Calculations on the reaction Ru(C2H5)Cp(CO)2* → Ru(C2H4)Cp(CO)2* + H* on Ru(0001) with optB88-vdW//rev-vdW-DF2 (remark: this method puts whole depositions too far uphill) yield a reaction energy (each species adsorbed separately) of -1.40 eV.